DFT results

We ran PBEsol+DMFT at 600 K with a fixed double counting, paramagnetic on TiMn2Pt3Sb3 (Imm2) (double counting: fixed, kelvin: 600) and found that its charge gap of the paramagnetic DMFT solution is 0.0 eV, its max. long-lived local moment mz (DMFT, PM phase) is 4.0 μB and its maximum DMFT instantaneous local moment √⟨m_z²⟩ is 4.08 μB.